First-principles data

crystal	case	method	remark	core-level Ga 2p3/2 binding energy (from the vacuum level, calibrated to one measured line) [eV]
amorphous InGaZnO4 surface with OH at an areal density of 6.9 nm⁻²	surface Ga atom (bonded to 4 O; 2.0 Å below the surface's top heavy atom; one of 2 alike)	r2SCAN ΔSCF on r2SCAN+rVV10 geometries	its lab check passed, but had no case like this; one small patch, and a learned potential made the glass; the surface is metastable, as it has a lower form; its calibration, in a metal, may not carry over	1121.90